First-principles data

| Compound | Space group | Functional | Largest local d moment surviving at long times in the paramagnet [μB] | Largest instantaneous d-shell magnetic moment [μB] | Mass enhancement factor |
|---|---|---|---|---|---|
| LaRhCo2 | No. 166 | PBEsol+DMFT | 0.836 | 1.625 | 2.288 |